Simulation summary

Q: What does LDA give for a (0001)-oriented WCuAl surface (P3₁12) (6.4 Å film)?
A: The work function is 4.6 eV.

Q: What does r2SCAN give for the (001) surface of SrNi2Ga2 (Fddd) (9.4 Å film)?
A: The work function is 3.5 eV.

Q: What does HSEsol give for a (10-10)-oriented SrMgAl₄ surface (P6/mmm) (12.0 Å film)?
A: The work function is 4.2 eV.

Q: What does r2SCAN give for a (110)-oriented IrCoPtAl surface (P4mm) (3.9 Å film)?
A: The work function is 4.9 eV.

Task: estimate the r2SCAN result for Zn substituting for Ga in a sheet of BiSb2GaSe6 (1 in 4) (remark: doubtful).
Answer: work function 5.6 eV

Q: What does HSE06 give for a (010)-oriented Au₂GaSn₂ surface (Cmc2₁) (13.0 Å film)?
A: The work function is 4.2 eV.

Q: What does v2-sregTM give for a (0001)-oriented Ir₂In₃ surface (P-3m1) (5.5 Å film) (remark: doubtful)?
A: The work function is 4.6 eV.

Task: estimate the HSE06 result for a (110)-oriented pyrite-type GeN₂ surface (Pa-3) (5.0 Å film).
Answer: work function 5.0 eV

Q: What does LDA give for a (100)-oriented TiTa₂Nb₂ surface (C2/m) (6.7 Å film)?
A: The work function is 3.7 eV.

Q: What does PBEsol give for a (0001)-oriented film of tricopper silicide (about 8 Å thick, with Ag for the outermost Cu)?
A: The work function is 4.7 eV.

Task: estimate the PBEsol result for a (10-11)-oriented Co₂Sb₃ surface (R-3c) (5.2 Å film).
Answer: work function 4.5 eV

Q: What does r2SCAN give for a (010)-oriented film of SrAg₂In₅ (about 12 Å thick (on the ordered crystal's own axes), with Pb for the outermost In)?
A: The work function is 3.7 eV.

Task: estimate the r2SCAN result for a (001)-oriented film of LaAuIn (about 12 Å thick (on the ordered crystal's own axes), with Ca for the outermost La).
Answer: work function 3.1 eV

Task: estimate the BEEF-vdW result for a (10-11)-oriented CeAl₂Ge₂ surface (P-3m1) (9.7 Å film).
Answer: work function 3.8 eV

Task: estimate the HSE06 result for a (110)-oriented ordered Ba₀.₅Sr₁.₅Zn surface (P4mm) (11.1 Å film).
Answer: work function 2.6 eV

Q: What does HSE06 give for a (100)-oriented film of YPdBC (about 9 Å thick (on the ordered crystal's own axes), with Rh for the outermost Pd)?
A: The work function is 3.8 eV.

Task: estimate the PBEsol result for a (110)-oriented IrRhZnAl surface (F-43m) (8.4 Å film).
Answer: work function 4.9 eV

Task: estimate the r2SCAN result for a (010)-oriented Ba₄Sr₂Ca₃ surface (C2/m) (4.7 Å film).
Answer: work function 2.4 eV

Task: estimate the PBEsol result for the (001) surface of LiVSi2O6 (C2/c) (9.9 Å film).
Answer: work function 4.9 eV

Task: estimate the vdW-DF-cx result for the (010) surface of Ti2TaNb3 (P-1) (10.7 Å film).
Answer: work function 3.2 eV

Q: What does r2SCAN+D3(BJ) give for a (100)-oriented ZrIn₂Al surface (I4/mmm) (8.2 Å film)?
A: The work function is 4.2 eV.

Q: What does v2-sregTM give for the (10-10) surface of Ca3PtGa3Sn2 (P-62m) (18.7 Å film)?
A: The work function is 3.4 eV.

Q: What does HSE06 give for a (0001) film of Rh (about 13 Å thick, with Ni for the outermost Rh) (remark: doubtful)?
A: The work function is 4.1 eV.

Task: estimate the HSE12 result for a (100)-oriented Zr₂CoNi surface (P2₁/m) (9.8 Å film).
Answer: work function 3.9 eV

Q: What does rev-vdW-DF2 give for a (001)-oriented NiBi₂ surface (Pa-3) (9.7 Å film)?
A: The work function is 4.1 eV.

Q: What does PBEsol give for a (010)-oriented Ti₃AuAl₂ surface (Cmmm) (11.7 Å film)?
A: The work function is 4.2 eV.

Q: What does r2SCAN give for a (100)-oriented CaNiAsN surface (P4/nmm) (7.3 Å film)?
A: The work function is 3.1 eV.

Task: estimate the PBEsol result for a (001)-oriented Ti₅Nb₂ surface (C2/c) (5.4 Å film) (remark: doubtful: the cells may differ in a second way, such as a distortion that only some of them made, so their differences needn't come from the stated change).
Answer: work function 3.6 eV

Task: estimate the PBEsol result for the (101) surface of TaV5W4 (P4/mmm) (9.0 Å film).
Answer: work function 4.0 eV

Task: estimate the PBEsol result for a (100)-oriented film of PtSnSe (about 9 Å thick, with Pb for the outermost Sn).
Answer: work function 4.6 eV

Q: What does r2SCAN give for the (110) surface of Sc3RuAg2 (P4/mmm) (4.6 Å film)?
A: The work function is 3.5 eV.

Task: estimate the BEEF-vdW result for a (100)-oriented FeCoGa surface (I4mm) (4.3 Å film).
Answer: work function 4.4 eV